Computed values

[band alignment in G0W0 (on r2SCAN's bands)] KBaBiWO6 (1 0 0) surface (F-43m) (remark: about 1.9 eV less on a face of like energy; a learned potential puts a cut that couldn't be used 0.07 J/m² lower; the crystal distorts in a learned potential): ΔE_c relative to GaAs (G0W0, most stable surface) = 3.10 eV